{"formula": "dissociation of adsorbed SiHF2 into adsorbed SiHF and F on Mo(111)", "xc": "harmonic transition-state theory on optB88-vdW//rev-vdW-DF2", "remark": "the same calculation in rev-vdW-DF2 missed its lab check on barriers", "log10 of the forward rate coefficient in s⁻¹ at 200 °C": 9.0, "log10 of the forward rate coefficient in s⁻¹ at 300 °C": 9.8, "log10 of the forward rate coefficient in s⁻¹ at 400 °C": 10.3, "log₁₀(k_−1/s⁻¹), reverse step, per site with θ = 1 for each reacting adsorbate, T = 300 °C": 7.9}